Q: What does LAK on r²SCAN geometries give for a Ga atom (bonded to 5 O at 1.89 to 1.99 Å) in amorphous InGaZnO4 (cooled at 270 K/ps) (defect-free, quenched sample 6) (remark: such values missed their lab check; a learned potential made the glass; the sign means little, as η is near 1)?
A: The C_Q(⁷¹Ga) is 11.3 MHz.